{"formula": "CuZn₂InSe₄", "sg": "I-42m", "xc": "r²SCAN", "strongest Raman line [cm-1]": 176, "strongest Raman line percent of area": 56, "strongest Raman line efficiency [×10⁻⁹ per cm per sr]": 8200, "total Raman efficiency [×10⁻⁹ per cm per sr]": 15000, "mean electronic permittivity": 8.10}
{"formula": "Sr₂PtO₃", "sg": "Immm", "xc": "r²SCAN", "spontaneous polarisation [μC/cm²]": 0.0}